With vdW-DF2, we obtain for the (010) surface of NbCo6Al5 in Cmmm (6.1 Å film) (remark: doubtful: it includes the strain energy of another functional's geometry) a surface energy of 1.57 J/m2.

Calculations on a (010)-oriented surface of GeMoSi3W in Cmcm (7.9 Å thick film) with PBEsol yield a surface energy of 2.34 J/m2.

Calculations on a (10-10)-oriented surface of Ca3Ga3PtSn2 in P-62m (18.7 Å thick film) with HSE06 (remark: doubtful: it includes the strain energy of another functional's geometry) yield a surface energy of 0.81 J/m2.

Calculations on the (001) surface of RuPt2 in I4/mmm (11.7 Å film) with optB88-vdW (remark: doubtful: it includes the strain energy of another functional's geometry) yield a surface energy of 1.94 J/m2.